| Crystal | Space group | Functional | Density of states within about 0.4 eV of the Fermi level [states/eV per atom] |
|---|---|---|---|
| Si$_{2}$GeC | P$\bar{4}$m2, tetragonal | SCAN | 0.125 |